Calculated properties

When Mg3LaAl8 [P3m1] is calculated with DFT-HSE06, the density of states within about 0.4 eV of the Fermi level is 0.336 states/eV per atom, the shear modulus (Hill average) is 33.54 GPa, the Young's modulus (Hill average) is 85.83 GPa, the elastic constant C11 is 104.8 GPa, the elastic constant C12 is 42.00 GPa and the elastic constant C13 is 42.33 GPa.
We ran SevenNet-l3i5 (machine-learned potential) on intermetallic Fe3Co [P4/nmm, No. 129] (remark: without LO-TO splitting) and found that its highest zone-center phonon is 281 cm-1.
When a neutral Ir vacancy (site 2 of 2) in HfMnIr2 [Pmmm] (32-atom cell) is calculated with PBEsol+DMFT, the largest lasting moment of a d shell in the paramagnet is 3.706 μB and the largest instantaneous moment of a d shell is 3.847 μB.
When neutral silicon on the tin site in SnTi4SiN2 [P-6m2, No. 187] (32-atom cell) is calculated with optB88-vdW, the density of states within about 0.4 eV of the Fermi level is 0.573 states/eV per atom.
We ran PET-OMat-S (machine-learned potential) on Ir3CoRh4Mn4Si4 [P-43m, No. 215] and found that its bulk modulus is 210 GPa.
We ran DFT-PBEsol on a neutral Ga vacancy (site 5 of 8) in Ga8P7As [P1] (32-atom cell) (remark: doubtful) and found that its net spin moment of the cell is 0.081 μB and its largest spin moment on one atom is 0.020 μB.
We ran MACE-MPA-0 (machine-learned potential) on W substituting for Ti in ScTiIr [P31m] (1 in 9) and found that its substitution energy is 1.07 eV.
When the magnesium cadmium mercury selenide MgCd2HgSe4 [I-42m, No. 121] is calculated with DFT-PBEsol, the electron effective mass is 0.07 m_e.
When a ruthenium atom occupying an indium lattice site in roquesite (InCuS2) (1 in 8) is calculated with PBEsol+DMFT, the largest lasting moment of a d shell in the paramagnet is 0.595 μB and the largest instantaneous moment of a d shell is 1.569 μB.
We ran MACE-MPA-0 (machine-learned potential) on the intermetallic In3Sn (1 0 0) surface [I4/mmm, No. 139] (7.0 Å film) and found that its surface energy is 0.33 J/m2.
We ran BLYP on the (0 1 0) surface plane of titanium chromium nitride Ti5CrN6 [C2/m, No. 12] (13.3 Å film) (remark: not the ground state) and found that its density of states within about 0.2 eV of the Fermi level is 0.481 states/eV per atom, its spin polarisation near the Fermi level is 11.56 % and its largest spin moment on one atom is 2.092 μB.
When a neutral vacancy on the carbon sublattice (site 2 of 2) in Si8C7Ge [F-43m, No. 216] (64-atom cell, from the pure elements) is calculated with SevenNet-l3i5 (machine-learned potential), the formation energy is 2.58 eV.
We ran PBEsol+DMFT on CoLa2Ba2Te2O12 [R-3, No. 148] and found that its largest lasting moment of a d shell in the paramagnet is 2.846 μB and its largest instantaneous moment of a d shell is 2.877 μB.
We ran DFT (LDA) on neutral copper on the silver site in intermetallic AgCuAl3 [I4mm, No. 107] (45-atom cell, from the pure elements) (remark: doubtful: it includes the strain energy of another functional's geometry) and found that its formation energy is 0.07 eV.
When a neutral vacancy on the sulfur sublattice (next to 1 Al, 2 Cr and 1 Mn) in manganese chromium aluminum sulfide Mn2Cr3AlS8 [R-3m, No. 166] (28-atom cell) is calculated with r2SCAN+rVV10, the net spin moment of the cell is 2 μB and the largest spin moment on one atom is 4.648 μB.
When the titanium hafnium platinum selenide TiHfPt2Se8 [P2/m, No. 10] is calculated with r2SCAN+rVV10 (remark: doubtful: it includes the strain energy of another functional's geometry), the energy of mixing from TiPt3Se8 and TiHf3Se8 in the P2/m structure is 54.30 meV/atom.
We ran DFT-r2SCAN on Li substituting for Al (next to 7 Al and 5 Mn) in gamma2-Mn5Al8 [R3m] (1 in 16) and found that its lattice constant a is 12.89 Å, its lattice constant c is 7.843 Å, its mean distance from the doped site to its 12 nearest neighbours is 2.826 Å and its change in volume per atom is 1.024 %.
We ran PBE0 on HgZnCd4S3Te3 [Cm, No. 8] and found that its calculated band gap is 1.32 eV.
When a bismuth atom occupying a magnesium lattice site in magnesium zinc tin arsenide MgZnSn2As4 [I-4, No. 82] (1 in 5) is calculated with DFT-PBEsol, the substitution energy is 2.40 eV.
We ran DFT-r2SCAN on the lanthanum indium tin germanide La4InSnGe4 [P4/m, No. 83] and found that its formation energy is -0.88 eV/atom.
When the rutile VO2 (1 0 0) surface (9.1 Å film) is calculated with PBEsol+U (remark: doubtful: it includes the strain energy of another functional's geometry), the surface energy is 0.49 J/m2.
When the (11-20) surface of InGaAl3Sb5 [R3m] (4.4 Å film) is calculated with HISS, the calculated smallest direct gap is 2.247 eV.
When a neutral vacancy on the titanium sublattice (site 3 of 3) in titanium gallium nitride Ti5Ga2N3 [R-3m, No. 166] (40-atom cell) is calculated with BEEF-vdW, the density of states within about 0.4 eV of the Fermi level is 0.440 states/eV per atom.
We ran rVV10 on a cadmium atom occupying a gallium lattice site (site 4 of 8) in Ga8Te3Se3S2 [Cm, No. 8] (1 in 16) and found that its substitution energy is 0.53 eV.